{"formula": "iPrOH adsorbed on TiN(111), with a full layer of O in the places of the next N", "case": "coverage 1.08 per nm², intact", "xc": "rev-vdW-DF2", "remark": "an idealized termination; a bond of the surface opens", "shortest adsorbate–surface O–Ti distance [angstrom]": 2.06}
{"formula": "HCOOH adsorbed on a bare TiSi2 (C54) (001) slab", "case": "coverage 0.64 per nm², intact", "xc": "rev-vdW-DF2", "remark": "the thin slab distorts; the surface is metastable, as it has a lower form", "shortest adsorbate–surface O–Ti distance [angstrom]": 2.19}
{"formula": "AlMe2(OiPr) adsorbed on bare anatase TiO2(101)", "case": "coverage 0.86 per nm², intact", "xc": "r2SCAN+rVV10", "shortest adsorbate–surface O–Ti distance [angstrom]": 2.03, "shortest adsorbate–surface Al–O distance [angstrom]": 1.86, "largest Al-O bond length change, adsorbed minus free molecule [angstrom]": 0.184, "largest C-O bond length change, adsorbed minus free molecule [angstrom]": 0.050, "largest Al-C bond length change, adsorbed minus free molecule [angstrom]": 0.042}